DFT results

r2SCAN+D3(BJ)+SOC run on Ti2ZrHfN4 [Pmm2] finished: energy of formation = -1.88 eV per atom
HSE06 hybrid DFT run on SnCuY3S7 [P6_3] finished: calculated smallest direct gap = 2.552 eV